DFT results

compound & system & method & remark & result \\
\hline
amorphous In-Ga-Zn-O (In:Ga:Zn = 1:4:1) & Ga atom (with a share of the trapped electrons; neighbours O at 1.85, 1.91 and 2.02 Å; nearest metal In at 2.67 Å; 1.52 Å from the defect) at an O vacancy (charge 0; the missing O was bonded to 1 In, 1 Ga and 1 Zn; nearest metals Ga at 1.5 Å, In at 1.6 Å, Zn at 2.2 Å, Ga at 3.3 Å and Ga at 3.6 Å) & LAK on r2SCAN geometries & such values missed their lab check; a learned potential made the glass & ⁷¹Ga C_Q 28.8 MHz; quadrupolar asymmetry parameter η$_{Q}$ 0.83 \\
amorphous In-Ga-Zn-O (In:Ga:Zn = 1:3:2) & Ga atom (bonded to 5 O at 1.87 to 2.02 Å), non-defective cell, melt-quench realization 8 & r2SCAN with semicore states & such values missed their lab check; a learned potential made the glass & ⁷¹Ga C_Q 10.6 MHz \\
amorphous In-Ga oxide (In:Ga = 1:2) & Ga atom (bonded to 4 O; to 5 O without the defect; 2.02 Å from the defect) at an O vacancy (charge +2; the missing O was bonded to 1 In and 2 Ga; nearest metals Ga at 2.0 Å, Ga at 2.3 Å, In at 2.5 Å, Ga at 2.9 Å and Ga at 3.1 Å) & HSE06 on r2SCAN geometries & such values missed their lab check; a learned potential made the glass & ⁷¹Ga C_Q 16.3 MHz \\
amorphous gallium zinc oxide with an atomic Ga:Zn ratio of 1:1 & Ga atom (bonded to 6 O at 1.92 to 2.27 Å), non-defective cell, melt-quench realization 7 & r2SCAN with semicore states & such values missed their lab check; a learned potential made the glass & ⁷¹Ga C_Q 14.2 MHz \\
amorphous Ga-Zn oxide (Ga:Zn = 1:2) & Ga atom (with a share of the trapped electrons; neighbours O at 1.89, 1.90 and 1.95 Å; nearest metal Zn at 2.34 Å; 1.94 Å from the defect) at an O vacancy (charge 0; the missing O was bonded to 2 Ga and 1 Zn; nearest metals Zn at 1.5 Å, Ga at 1.9 Å, Ga at 2.4 Å, Ga at 2.9 Å and Zn at 3.2 Å) & LAK on r2SCAN geometries & such values missed their lab check; a learned potential made the glass; includes a lasting rearrangement of the glass & ⁷¹Ga C_Q -30.0 MHz; quadrupolar asymmetry parameter η$_{Q}$ 0.14 \\
amorphous In-Ga-Zn-O (In:Ga:Zn = 3:2:1) & Ga atom (bonded to 4 O; 3.97 Å from the defect) at interstitial H (charge -1; as a hydroxyl; nearest metals Ga at 2.4 Å, In at 2.8 Å, In at 3.0 Å, In at 3.2 Å and Ga at 3.2 Å) & HSE06 on r2SCAN geometries & such values missed their lab check; a learned potential made the glass; it may ionize in a larger cell; metals trap two of the electrons, and in HSE06 such forms are almost never as stable as charge +1; includes a lasting rearrangement of the glass & ⁷¹Ga C_Q 16.5 MHz \\
amorphous In-Ga-Zn oxide (In:Ga:Zn = 2:3:1) & Ga atom (bonded to 4 O; 3.78 Å from the defect) at interstitial H (charge -1; as H on metal; nearest metals In at 1.9 Å, In at 2.0 Å, Ga at 2.7 Å, In at 3.1 Å and Zn at 3.2 Å) & r²SCAN & such values missed their lab check; a learned potential made the glass; usually not the lowest form at this charge; includes a lasting rearrangement of the glass; the sign means little, as η is near 1 & ⁷¹Ga C_Q -14.3 MHz; quadrupolar asymmetry parameter η$_{Q}$ 0.92 \\
amorphous In-Ga-Zn oxide (In:Ga:Zn = 2:1:2) & Ga atom (bonded to 5 O at 1.82 to 2.20 Å), defect-free, quenched sample 7 & LAK on r2SCAN geometries & such values missed their lab check; a learned potential made the glass; the sign means little, as η is near 1 & ⁷¹Ga C_Q -14.6 MHz \\
amorphous In-Ga-Zn-O (In:Ga:Zn = 1:1:4) & Ga atom (bonded to 4 O; 3.90 Å from the defect) at an O vacancy holding two H (charge +2; as one H on metal and a hydroxyl; the missing O was bonded to 1 In, 1 Ga and 2 Zn; nearest metals Ga at 1.9 Å, Zn at 2.0 Å, In at 2.6 Å, Ga at 3.3 Å and Zn at 3.5 Å) & r²SCAN & such values missed their lab check; a learned potential made the glass; the structure isn't a minimum in HSE06 & ⁷¹Ga C_Q -14.9 MHz; quadrupolar asymmetry parameter η$_{Q}$ 0.19 \\
amorphous gallium zinc oxide with an atomic Ga:Zn ratio of 5:1 & Ga atom (bonded to 5 O at 1.81 to 2.13 Å), non-defective cell, melt-quench realization 4 & r2SCAN with semicore states & such values missed their lab check; a learned potential made the glass & ⁷¹Ga C_Q 21.5 MHz \\
amorphous InGaZnO4 & Ga atom (bonded to 4 O; 2.81 Å from the defect) at an O vacancy with one H 4.1 Å away (charge -1; as H on metal; the missing O was bonded to 2 Ga and 1 Zn; the metals nearest to the vacant site are In at 2.0 Å, In at 2.1 Å, In at 2.4 Å, Ga at 2.8 Å and Ga at 3.5 Å) & r²SCAN & such values missed their lab check; a learned potential made the glass; it may ionize in a larger cell; metals trap two of the electrons, and in HSE06 such forms are almost never as stable as charge +1 & ⁷¹Ga C_Q 23.8 MHz; quadrupolar asymmetry parameter η$_{Q}$ 0.47 \\
amorphous indium gallium oxide with an atomic In:Ga ratio of 1:5 & Ga atom (bonded to 4 O at 1.78 to 1.95 Å), non-defective cell, melt-quench realization 6 & LAK on r2SCAN geometries & such values missed their lab check; a learned potential made the glass & ⁷¹Ga C_Q 21.4 MHz \\
amorphous gallium zinc oxide with an atomic Ga:Zn ratio of 2:1 & Ga atom (bonded to 4 O at 1.79 to 1.89 Å) (the lower in coupling of 2 such), non-defective cell, melt-quench realization 3 & r2SCAN with semicore states & such values missed their lab check; a learned potential made the glass; the sign means little, as η is near 1 & ⁷¹Ga C_Q -23.6 MHz \\
amorphous gallium zinc oxide with an atomic Ga:Zn ratio of 1:5 & Ga atom (bonded to 4 O; 3.52 Å from the defect) at interstitial H (charge -1; as a hydroxyl; nearest metals Zn at 2.3 Å, Zn at 2.5 Å, Zn at 2.8 Å, Zn at 3.0 Å and Zn at 3.4 Å) & HSE06 on r2SCAN geometries & such values missed their lab check; a learned potential made the glass; metals trap two of the electrons, and in HSE06 such forms are almost never as stable as charge +1; includes a lasting rearrangement of the glass & ⁷¹Ga C_Q 14.9 MHz \\
amorphous indium gallium oxide with an atomic In:Ga ratio of 1:1 & Ga atom (bonded to 4 O; 2.66 Å from the defect) at interstitial H (charge -1; as H on metal; nearest metals Ga at 1.6 Å, In at 2.0 Å, Ga at 2.7 Å, In at 2.7 Å and Ga at 3.3 Å) & LAK on r2SCAN geometries & such values missed their lab check; a learned potential made the glass; usually not the lowest form at this charge & ⁷¹Ga C_Q 25.3 MHz \\
Ga$_{2}$O$_{3}$ in the amorphous state & Ga atom (bonded to 4 O at 1.82 to 1.89 Å), non-defective cell, melt-quench realization 7 & LAK on r2SCAN geometries & such values missed their lab check; a learned potential made the glass & ⁷¹Ga C_Q -11.0 MHz \\
amorphous In-Ga-Zn-O (In:Ga:Zn = 1:2:1) & Ga atom (bonded to 5 O at 1.84 to 2.04 Å), non-defective cell, melt-quench realization 5 & r2SCAN with semicore states & such values missed their lab check; a learned potential made the glass & ⁷¹Ga C_Q -17.2 MHz \\
amorphous indium gallium oxide with an atomic In:Ga ratio of 3:1 & Ga atom (bonded to 4 O; 3.65 Å from the defect) at an O vacancy holding one H (charge -1; as H on metal; the missing O was bonded to 2 In and 2 Ga; nearest metals Ga at 1.8 Å, In at 2.3 Å, In at 2.6 Å, Ga at 3.4 Å and Ga at 3.5 Å) & HSE06 on r2SCAN geometries & such values missed their lab check; a learned potential made the glass; the structure isn't a minimum in HSE06; it may ionize in a larger cell; metals trap two of the electrons, and in HSE06 such forms are almost never as stable as charge +1; includes a lasting rearrangement of the glass & ⁷¹Ga C_Q 22.8 MHz \\